First-principles data

Task: estimate the r2SCAN+rVV10 result for a single indium adatom on the silicon (100)-(2×1) surface with one chlorine atom bonded to every dimer atom (remark: may depend on the cell and k-mesh).
Answer: distance to the closest Cl atom at the transition state for the easiest surface hop 2.76 Å, transition-state height above the clean surface's topmost atom, for the lowest-barrier hop 1.89 Å, Bader charge at the transition state of the lowest-barrier hop 0.78 e and size of the adatom's Hirshfeld spin moment at the activated state of the easiest hop 0.00 μB